Calculated properties

The recoil ejection of AlF from the surface of (111) surface of aluminum, initially bare, with 3.6 fluorine atoms added per square nanometer (kick along the outward normal to the group AlF as a whole with ligands that it shared with its neighbours, which has 8 Al-Al and 1 F-Al bonds to the surface and whose Al lies 3.72 Å below the highest atom, 0.83 nm² cell at 0 K) was studied in r²SCAN molecular dynamics (remark: not checked against measurements), where its estimated residual outward kinetic energy of AlF after escape, for a recoil energy of 4.942 eV equals 0.12 eV, its estimated residual outward kinetic energy of AlF after escape, for a recoil energy of 5.215 eV equals 0.37 eV and its estimated residual outward kinetic energy of AlF after escape, for a recoil energy of 5.655 eV equals 0.77 eV.